Within r2SCAN, the La-Y-Ag compound La<sub>3</sub>YAg<sub>2</sub> (Pmc2<sub>1</sub>, #26) is found to have a La–Ag nearest-neighbor distance of 3.00 Å and an Y–Ag nearest-neighbor distance of 3.07 Å. C<sub>7</sub>H<sub>8</sub>BiBr<sub>3</sub>Te (P2<sub>1</sub>/c, #14) was studied in r2SCAN+rVV10, where its C–H nearest-neighbor distance equals 1.08 Å, its NN C–C separation equals 1.39 Å, its C–Te nearest-neighbor distance equals 2.12 Å and its Bi–Br nearest-neighbor distance equals 2.68 Å. C<sub>4</sub>H<sub>6</sub>AgF<sub>6</sub>N<sub>2</sub>Sb (P2<sub>1</sub>/c, #14) was studied in r2SCAN+rVV10, where its C–H nearest-neighbor distance equals 1.09 Å, its C–N nearest-neighbor distance equals 1.15 Å, its Sb–F nearest-neighbor distance equals 1.89 Å and its Ag–N nearest-neighbor distance equals 2.08 Å. the Hf-Pd-Cu compound Hf<sub>2</sub>Pd<sub>4</sub>Cu<sub>3</sub> (C2/m, #12) was studied in r2SCAN, where its NN Cu–Cu separation equals 2.59 Å, its Pd–Cu nearest-neighbor distance equals 2.67 Å and its Hf–Cu nearest-neighbor distance equals 2.72 Å. Zr2Pd2Cu (P4/mbm) was studied in r2SCAN, where its Zr–Pd nearest-neighbor distance equals 2.63 Å and its Pd–Cu nearest-neighbor distance equals 2.84 Å. Within r2SCAN+U, the barium iron ruthenium oxide Ba<sub>3</sub>FeRu<sub>2</sub>O<sub>9</sub> (P6<sub>3</sub>mc, #186) is found to have a Ru–O nearest-neighbor distance of 1.94 Å, a Fe–O nearest-neighbor distance of 1.96 Å and a Ba–O nearest-neighbor distance of 2.82 Å. the La-Fe-Zn compound LaFeZn<sub>11</sub> (C2/m, #12) was studied in r2SCAN, where its Fe–Zn nearest-neighbor distance equals 2.52 Å, its NN Zn–Zn separation equals 2.52 Å and its La–Zn nearest-neighbor distance equals 3.19 Å. SrCaTi2Ge2O10 (P21) was studied in r2SCAN, where its Ge–O nearest-neighbor distance equals 1.75 Å, its Ti–O nearest-neighbor distance equals 1.80 Å, its Ca–O nearest-neighbor distance equals 2.32 Å and its Sr–O nearest-neighbor distance equals 2.43 Å. Within r2SCAN, the Ca-Sc-Au compound Ca<sub>3</sub>ScAu<sub>4</sub> (P4/mmm, #123) is found to have a Sc–Au nearest-neighbor distance of 2.91 Å and a Ca–Au nearest-neighbor distance of 3.09 Å. the Y-Cu-Ga compound Y<sub>6</sub>Cu<sub>5</sub>Ga (Cmmm, #65) was studied in r2SCAN, where its Y–Cu nearest-neighbor distance equals 2.99 Å and its Y–Ga nearest-neighbor distance equals 3.04 Å. Within r2SCAN, Rb₂YAcO₄ (P2/m, #10) is found to have an Y–O nearest-neighbor distance of 2.31 Å, an Ac–O nearest-neighbor distance of 2.51 Å and a Rb–O nearest-neighbor distance of 2.92 Å. BOS (Pm, #6) was studied in r2SCAN+rVV10, where its B–O nearest-neighbor distance equals 1.37 Å and its B–S nearest-neighbor distance equals 1.84 Å. AlTaO4 (Pnc2) was studied in r2SCAN, where its Al–O nearest-neighbor distance equals 1.86 Å and its Ta–O nearest-neighbor distance equals 1.90 Å. the Sc-Ti-Ru compound Sc<sub>3</sub>TiRu<sub>4</sub> (P4/mmm, #123) was studied in r2SCAN, where its Ti–Ru nearest-neighbor distance equals 2.67 Å and its Sc–Ru nearest-neighbor distance equals 2.74 Å. Within r2SCAN, CrVO4-type InPO<sub>4</sub> is found to have a P–O nearest-neighbor distance of 1.52 Å and an In–O nearest-neighbor distance of 2.10 Å. the chromium vanadium sulfide CrV<sub>2</sub>S<sub>6</sub> (P2/c, #13) was studied in r2SCAN+rVV10, where its V–S nearest-neighbor distance equals 2.22 Å and its Cr–S nearest-neighbor distance equals 2.36 Å. the Ag-Al compound Ag<sub>5</sub>Al<sub>6</sub> (C2/m, #12) was studied in r2SCAN, where its NN Al–Al separation equals 2.73 Å, its Ag–Al nearest-neighbor distance equals 2.76 Å and its NN Ag–Ag separation equals 2.81 Å. the rubidium yttrium gallium bromide Rb<sub>2</sub>YGaBr<sub>6</sub> (P2<sub>1</sub>/c, #14) was studied in r2SCAN+rVV10, where its Y–Br nearest-neighbor distance equals 2.78 Å, its Ga–Br nearest-neighbor distance equals 3.02 Å and its Rb–Br nearest-neighbor distance equals 3.40 Å. Within r2SCAN, the palladium platinum boride Pd<sub>3</sub>Pt<sub>3</sub>B<sub>2</sub> (Cmcm, #63) is found to have a Pd–B nearest-neighbor distance of 2.09 Å and a Pt–B nearest-neighbor distance of 2.12 Å. CaGe2VO7 (C2) was studied in r2SCAN+U, where its Ge–O nearest-neighbor distance equals 1.72 Å, its V–O nearest-neighbor distance equals 1.85 Å and its Ca–O nearest-neighbor distance equals 2.25 Å. Within r2SCAN, the titanium manganese carbide TiMn<sub>2</sub>C (P4/nmm, #129) is found to have a Mn–C nearest-neighbor distance of 1.97 Å, a Ti–C nearest-neighbor distance of 2.10 Å and a NN Mn–Mn separation of 2.52 Å. the strontium magnesium ruthenium oxide Sr<sub>2</sub>MgRuO<sub>6</sub> (R-3, #148) was studied in r2SCAN, where its Ru–O nearest-neighbor distance equals 1.91 Å, its Mg–O nearest-neighbor distance equals 2.03 Å and its Sr–O nearest-neighbor distance equals 2.61 Å. the La-Co-Bi compound La<sub>5</sub>CoBi<sub>2</sub> (Pbam, #55) was studied in r2SCAN+rVV10, where its La–Co nearest-neighbor distance equals 2.47 Å and its La–Bi nearest-neighbor distance equals 3.38 Å. Ba2AuAl4Si3 (P-4m2) was studied in r2SCAN, where its Al–Si nearest-neighbor distance equals 2.61 Å, its Au–Al nearest-neighbor distance equals 2.61 Å and its Ba–Au nearest-neighbor distance equals 3.46 Å.